DFT results

compound	space group	case	method	remark	substitution energy E_sub [eV]
ordered GaSe₀.₇₅S₀.₂₅	P3m1	Te substituting for Se (Te_Se) (site 2 of 3), 1 out of 12	DFT-LDA	doubtful: it includes the strain energy of another functional's geometry	0.7
Au5 K1	P6/mmm	substitutional Rb impurity at the K site, 1 in 6	PET-MAD-S 1.6 (machine-learned potential)	-	0.2
PbSnSe₂	R-3m	Ga substituting for Sn (Ga_Sn), 1 out of 7	MACE-MPA-0 (machine-learned potential)	-	0.3
ordered LiTa₀.₅Nb₀.₅O₃	R3	Zn substituting for Li (Zn_Li) (site 1 of 2), 1 out of 8	GGA-PBEsol	-	3.0